DFT results

According to r2SCAN + spin-orbit coupling, holes in příbramite (CuSbSe2) (Pnma) (remark: The undoped crystal's own electrons and holes change the coefficient by 10 μV/K or more up to 10¹⁸ per cm³ at 600 K and up to 10²⁰ at 900 K, and the second set's often at heavier doping and lower temperature too. Those values, of which some even have their sign reversed, hang on the gap, and on giving electrons and holes the same relaxation time. r2SCAN usually makes a gap too narrow. HSE06 gives these bands a gap of 1.14 eV) has a Seebeck coefficient at 600 K (doping 1e+18 per cm³) of 343 μV/K, a Seebeck coefficient at 600 K (doping 1e+19 per cm³) of 513 μV/K, a Seebeck coefficient at 600 K (doping 1e+20 per cm³) of 322 μV/K and a Seebeck coefficient at 600 K (doping 1e+21 per cm³) of 144 μV/K.

According to r2SCAN + spin-orbit coupling, electrons in the conduction band of monoclinic Se3Tl2 (C2/c, no. 15) (remark: The undoped crystal's own electrons and holes change the coefficient by 10 μV/K or more up to 10¹⁸ per cm³ at 900 K, and the second set's often at heavier doping and lower temperature too. Those values hang on the gap, and on giving electrons and holes the same relaxation time. r2SCAN usually makes a gap too narrow. HSE06 gives these bands a gap of 0.97 eV) has a Seebeck coefficient at 600 K (doping 1e+18 per cm³) of -524 μV/K, a Seebeck coefficient at 600 K (doping 1e+19 per cm³) of -333 μV/K, a Seebeck coefficient at 600 K (doping 1e+20 per cm³) of -175 μV/K and a Seebeck coefficient at 600 K (doping 1e+21 per cm³) of -74 μV/K.

At the r2SCAN + spin-orbit coupling level, electrons in the conduction band of monoclinic AlBiS3 (P21/c, no. 14) shows a Seebeck coefficient at 600 K (doping 1e+18 per cm³) of -720 μV/K, a Seebeck coefficient at 600 K (doping 1e+19 per cm³) of -522 μV/K, a Seebeck coefficient at 600 K (doping 1e+20 per cm³) of -324 μV/K and a Seebeck coefficient at 600 K (doping 1e+21 per cm³) of -126 μV/K.

At the HSE06 + spin-orbit coupling level, electrons in Yb2CdSb2 (Cmc21) shows a Seebeck coefficient at 600 K (doping 1e+18 per cm³) of -20 μV/K, a Seebeck coefficient at 600 K (doping 1e+19 per cm³) of -25 μV/K and a Seebeck coefficient at 600 K (doping 1e+20 per cm³) of -52 μV/K.

According to r2SCAN + spin-orbit coupling, hole carriers in monoclinic InO4Ta (C2/m, no. 12) has a Seebeck coefficient at 600 K (doping 1e+18 per cm³) of 785 μV/K, a Seebeck coefficient at 600 K (doping 1e+19 per cm³) of 587 μV/K, a Seebeck coefficient at 600 K (doping 1e+20 per cm³) of 389 μV/K and a Seebeck coefficient at 600 K (doping 1e+21 per cm³) of 198 μV/K.

According to r2SCAN + spin-orbit coupling, hole carriers in triclinic CuNdO8W2 (P-1, no. 2) (remark: The undoped crystal's own electrons and holes change the coefficient by 10 μV/K or more up to 10¹⁸ per cm³ at 900 K, and the second set's often at heavier doping and lower temperature too. Those values hang on the gap, and on giving electrons and holes the same relaxation time. r2SCAN usually makes a gap too narrow. In the DFT code and without spin-orbit coupling, HSE06 gives these bands a gap of 2.52 eV) has a Seebeck coefficient at 600 K (doping 1e+18 per cm³) of 753 μV/K, a Seebeck coefficient at 600 K (doping 1e+19 per cm³) of 555 μV/K, a Seebeck coefficient at 600 K (doping 1e+20 per cm³) of 357 μV/K and a Seebeck coefficient at 600 K (doping 1e+21 per cm³) of 163 μV/K.

At the HSE06 level, hole carriers in tetragonal BrOPr (P4/nmm, no. 129) shows a Seebeck coefficient at 600 K (doping 1e+18 per cm³) of 792 μV/K, a Seebeck coefficient at 600 K (doping 1e+19 per cm³) of 594 μV/K, a Seebeck coefficient at 600 K (doping 1e+20 per cm³) of 396 μV/K and a Seebeck coefficient at 600 K (doping 1e+21 per cm³) of 200 μV/K.

At the HSE06 level, electrons in Sm2SCl4 (C2/c) shows a Seebeck coefficient at 600 K (doping 1e+18 per cm³) of -748 μV/K, a Seebeck coefficient at 600 K (doping 1e+19 per cm³) of -550 μV/K, a Seebeck coefficient at 600 K (doping 1e+20 per cm³) of -352 μV/K and a Seebeck coefficient at 600 K (doping 1e+21 per cm³) of -161 μV/K.

According to r2SCAN + spin-orbit coupling, electrons in the conduction band of rhombohedral O6SnSr4 (R-3c, no. 167) has a Seebeck coefficient at 600 K (doping 1e+18 per cm³) of -455 μV/K, a Seebeck coefficient at 600 K (doping 1e+19 per cm³) of -261 μV/K and a Seebeck coefficient at 600 K (doping 1e+20 per cm³) of -98 μV/K.

At the r2SCAN + spin-orbit coupling level, electrons in the conduction band of monoclinic Ag3F7Ge (Cm, no. 8) shows a Seebeck coefficient at 600 K (doping 1e+18 per cm³) of -515 μV/K, a Seebeck coefficient at 600 K (doping 1e+19 per cm³) of -319 μV/K and a Seebeck coefficient at 600 K (doping 1e+20 per cm³) of -140 μV/K.

According to HSE06 + spin-orbit coupling, electrons in the conduction band of orthorhombic Al2O5Ti (Cmc21, no. 36) has a Seebeck coefficient at 600 K (doping 1e+18 per cm³) of -795 μV/K, a Seebeck coefficient at 600 K (doping 1e+19 per cm³) of -597 μV/K, a Seebeck coefficient at 600 K (doping 1e+20 per cm³) of -398 μV/K and a Seebeck coefficient at 600 K (doping 1e+21 per cm³) of -200 μV/K.

According to HSE06 + spin-orbit coupling, electrons in the conduction band of rhombohedral Ru3Sb2Zr2 (R3m, no. 160) has a Seebeck coefficient at 600 K (doping 1e+18 per cm³) of -855 μV/K, a Seebeck coefficient at 600 K (doping 1e+19 per cm³) of -657 μV/K, a Seebeck coefficient at 600 K (doping 1e+20 per cm³) of -459 μV/K and a Seebeck coefficient at 600 K (doping 1e+21 per cm³) of -261 μV/K.

According to r2SCAN + spin-orbit coupling, hole carriers in trigonal AgP2S6Sc (P-31c, no. 163) has a Seebeck coefficient at 600 K (doping 1e+18 per cm³) of 804 μV/K, a Seebeck coefficient at 600 K (doping 1e+19 per cm³) of 606 μV/K, a Seebeck coefficient at 600 K (doping 1e+20 per cm³) of 408 μV/K and a Seebeck coefficient at 600 K (doping 1e+21 per cm³) of 211 μV/K.

At the r2SCAN + spin-orbit coupling level, electrons in the conduction band of tetragonal BaCaOSb2Sr2 (I4mm, no. 107) shows a Seebeck coefficient at 600 K (doping 1e+18 per cm³) of -440 μV/K, a Seebeck coefficient at 600 K (doping 1e+19 per cm³) of -248 μV/K and a Seebeck coefficient at 600 K (doping 1e+20 per cm³) of -95 μV/K.

At the r2SCAN + spin-orbit coupling level, electrons in GeP7 (P21/c) (remark: The undoped crystal's own electrons and holes change the coefficient by 10 μV/K or more up to 10¹⁹ per cm³ at 900 K, and the second set's often at heavier doping and lower temperature too. Those values hang on the gap, and on giving electrons and holes the same relaxation time. r2SCAN usually makes a gap too narrow. HSE06 gives these bands a gap of 1.12 eV) shows a Seebeck coefficient at 600 K (doping 1e+18 per cm³) of -649 μV/K, a Seebeck coefficient at 600 K (doping 1e+19 per cm³) of -460 μV/K, a Seebeck coefficient at 600 K (doping 1e+20 per cm³) of -266 μV/K and a Seebeck coefficient at 600 K (doping 1e+21 per cm³) of -105 μV/K.

According to r2SCAN + spin-orbit coupling, hole carriers in thortveitite-type As2Ca2O7 has a Seebeck coefficient at 600 K (doping 1e+18 per cm³) of 804 μV/K, a Seebeck coefficient at 600 K (doping 1e+19 per cm³) of 606 μV/K, a Seebeck coefficient at 600 K (doping 1e+20 per cm³) of 408 μV/K and a Seebeck coefficient at 600 K (doping 1e+21 per cm³) of 214 μV/K.

At the r2SCAN + spin-orbit coupling level, electrons in the conduction band of triclinic Cd(CH4N2S)2(SCN)2 (P-1, no. 2) shows a Seebeck coefficient at 600 K (doping 1e+18 per cm³) of -735 μV/K, a Seebeck coefficient at 600 K (doping 1e+19 per cm³) of -537 μV/K, a Seebeck coefficient at 600 K (doping 1e+20 per cm³) of -340 μV/K and a Seebeck coefficient at 600 K (doping 1e+21 per cm³) of -147 μV/K.

At the HSE06 + spin-orbit coupling level, electrons in the conduction band of half-Heusler CoSbTi (F-43m, no. 216) shows a Seebeck coefficient at 600 K (doping 1e+18 per cm³) of -730 μV/K, a Seebeck coefficient at 600 K (doping 1e+19 per cm³) of -532 μV/K, a Seebeck coefficient at 600 K (doping 1e+20 per cm³) of -336 μV/K and a Seebeck coefficient at 600 K (doping 1e+21 per cm³) of -152 μV/K.

According to HSE06 + spin-orbit coupling, hole carriers in rhombohedral B6CaO18Sr6Zr (R-3, no. 148) (remark: The holes are so heavy that they may hop rather than move in bands, which the calculation assumes) has a Seebeck coefficient at 600 K (doping 1e+18 per cm³) of 812 μV/K, a Seebeck coefficient at 600 K (doping 1e+19 per cm³) of 614 μV/K, a Seebeck coefficient at 600 K (doping 1e+20 per cm³) of 416 μV/K and a Seebeck coefficient at 600 K (doping 1e+21 per cm³) of 216 μV/K.

According to r2SCAN + spin-orbit coupling, hole carriers in monoclinic As2H3LiO7 (C2/m, no. 12) (remark: The holes are so heavy that they may hop rather than move in bands, which the calculation assumes) has a Seebeck coefficient at 600 K (doping 1e+18 per cm³) of 864 μV/K, a Seebeck coefficient at 600 K (doping 1e+19 per cm³) of 665 μV/K, a Seebeck coefficient at 600 K (doping 1e+20 per cm³) of 467 μV/K and a Seebeck coefficient at 600 K (doping 1e+21 per cm³) of 272 μV/K.

At the HSE06 + spin-orbit coupling level, hole carriers in orthorhombic O4PbS (Pnma, no. 62) shows a Seebeck coefficient at 600 K (doping 1e+18 per cm³) of 712 μV/K, a Seebeck coefficient at 600 K (doping 1e+19 per cm³) of 514 μV/K, a Seebeck coefficient at 600 K (doping 1e+20 per cm³) of 321 μV/K and a Seebeck coefficient at 600 K (doping 1e+21 per cm³) of 156 μV/K.

According to r2SCAN + spin-orbit coupling, hole carriers in hexagonal IO6RbSn (P6322, no. 182) (remark: The holes are so heavy that they may hop rather than move in bands, which the calculation assumes) has a Seebeck coefficient at 600 K (doping 1e+18 per cm³) of 815 μV/K, a Seebeck coefficient at 600 K (doping 1e+19 per cm³) of 617 μV/K, a Seebeck coefficient at 600 K (doping 1e+20 per cm³) of 419 μV/K and a Seebeck coefficient at 600 K (doping 1e+21 per cm³) of 222 μV/K.

According to HSE06 + spin-orbit coupling, hole carriers in monoclinic AsO5Sb (C2/c, no. 15) has a Seebeck coefficient at 600 K (doping 1e+18 per cm³) of 801 μV/K, a Seebeck coefficient at 600 K (doping 1e+19 per cm³) of 602 μV/K, a Seebeck coefficient at 600 K (doping 1e+20 per cm³) of 404 μV/K and a Seebeck coefficient at 600 K (doping 1e+21 per cm³) of 208 μV/K.

At the HSE06 + spin-orbit coupling level, hole carriers in tetragonal MgMoO6Sr2 shows a Seebeck coefficient at 600 K (doping 1e+18 per cm³) of 804 μV/K, a Seebeck coefficient at 600 K (doping 1e+19 per cm³) of 606 μV/K, a Seebeck coefficient at 600 K (doping 1e+20 per cm³) of 407 μV/K and a Seebeck coefficient at 600 K (doping 1e+21 per cm³) of 212 μV/K.